First-principles data

rhombohedral Li2HfWO6 (space group #146)
functional: GGA-PBE
theoretical widest gap in the density of states around EF: 3.074 eV
theoretical energy gap between occupied and unoccupied states: 3.074 eV

vacancy-ordered double perovskite Cs2TeCl6 (space group Fm-3m), (111) surface, 6.2 Å film
functional: GGA-PBE
average distance from each atom to its closest neighbor: 2.809 Å
vertical distance between the film's topmost and bottommost nuclei: 2.941 Å
shortest nearest-neighbor distance: 2.571 Å

monoclinic Sn2Si3Ge5 (space group #8), neutral germanium on the silicon site (GeSi) (site 1 of 2), 30-atom cell
functional: AM05
theoretical energy gap between occupied and unoccupied states: 0.100 eV

In3PAsSb (space group Imm2), (010) surface, 10.9 Å film
functional: GGA-PBE
remark: doubtful: it includes the strain energy of another functional's geometry
E_surf: 0.43 J/m2

trigonal YAl2N3 (space group #164), (10-10) facet, 10.8 Å film
functional: BLYP
remark: doubtful: it includes the strain energy of another functional's geometry
E_surf: 1.99 J/m2

SiGe (space group Pm), neutral H interstitial, 32-atom cell, Ge-rich
functional: PW91
remark: doubtful: it includes the strain energy of another functional's geometry
defect formation enthalpy ΔHf: 1.45 eV

tetragonal SnGeO2 (space group #129), neutral oxygen self-interstitial (O_i), 32-atom cell
functional: GGA-PBE
theoretical widest gap in the density of states around EF: 1.237 eV
theoretical energy gap between occupied and unoccupied states: 1.237 eV

cubic VGe3 (space group #223), aluminum at the germanium position (Al_Ge), 1 in 24
functional: SevenNet-0 (machine-learned potential)
substitutional energy: -0.60 eV